First-principles data

## HCl adsorbed on bare θ-TaN(0001), ending in Ta, coverage 1.12 per nm², intact
vdW-DF2 results
remark: the surface is metastable, as it has a lower form; at best metastable, as a reacted form is lower in r2SCAN+rVV10
shortest bond from adsorbate Cl to surface Ta: 2.92 Å